First-principles data

crystal; space group; system; method; result
tetragonal KNaTl₂Cl₈ (potassium sodium thallium chloride); No. 82; -3% uniaxial deformation along [100]; DFT-r2SCAN; "energy relative to the unstrained cell 1.730 meV/atom; uniaxial stress, positive in tension -0.591 GPa"
monoclinic In₂O₄SiZn; No. 12; +4.5% biaxial strain in (001), no Poisson relaxation; PET-MAD-S 1.6 (machine-learned potential); "energy relative to the unstrained cell 52.74 meV/atom; mean in-plane stress, positive in tension 13.66 GPa"
kyanite (Al2SiO5); P-1; -2.4% uniaxial strain along [100], other dimensions held; PET-OMAD-S (machine-learned potential); "energy relative to the unstrained cell 6.307 meV/atom; uniaxial stress, positive in tension -9.302 GPa"
orthorhombic HfZr₂TiO₈ (hafnium zirconium titanium oxide); No. 21; +1.5% isotropic strain within the (010) plane; MACE-MPA-0 (machine-learned potential); "energy relative to the unstrained cell 4.518 meV/atom; mean in-plane stress, positive in tension 3.434 GPa"
tetragonal CHfN₃Ti₃; No. 123; +4.5% uniaxial deformation along [110]; PET-OMat-S (machine-learned potential); "energy relative to the unstrained cell 24.25 meV/atom; uniaxial stress, positive in tension 16.70 GPa"
triclinic C₁₈H₁₂F₄; No. 2; -2% uniaxial deformation along [010]; r²SCAN+D3(BJ); "energy relative to the unstrained cell -0.093 meV/atom; uniaxial stress, positive in tension -0.021 GPa"
orthorhombic ZrCoGe (zirconium cobalt germanide); No. 62; +2% uniaxial deformation along [010]; PET-OMAD-S (machine-learned potential); "energy relative to the unstrained cell 2.438 meV/atom; uniaxial stress, positive in tension 2.650 GPa"
orthorhombic Zr₃NbTi₂Ge₄ (zirconium niobium titanium germanide); No. 38; +1.6% biaxial strain in (100), no Poisson relaxation; PET-MAD-S 1.6 (machine-learned potential); "energy relative to the unstrained cell 8.098 meV/atom; mean in-plane stress, positive in tension 4.362 GPa"
monoclinic sulphur; No. 14; -2.4% uniaxial deformation along [001]; PET-OMAD-S+D3(BJ) (machine-learned potential); "energy relative to the unstrained cell 0.655 meV/atom; uniaxial stress, positive in tension -0.431 GPa"
rhombohedral BrCl₂Rb; No. 166; +2% isotropic strain within the (0001) plane; DFT (LDA); "energy relative to the unstrained cell 3.320 meV/atom; mean in-plane stress, positive in tension 0.885 GPa"
monoclinic PbCd₂ZnSe₄ (lead cadmium zinc selenide); No. 8; -0.8% isotropic strain within the (010) plane; DFT-r2SCAN; "energy relative to the unstrained cell 0.904 meV/atom; mean in-plane stress, positive in tension -0.546 GPa"
zinc-blende Si₀.₅Sn₀.₅; -; +1.5% isotropic strain within the (111) plane; GFN1-xTB (tight binding); "energy relative to the unstrained cell 4.099 meV/atom; mean in-plane stress, positive in tension 1.646 GPa"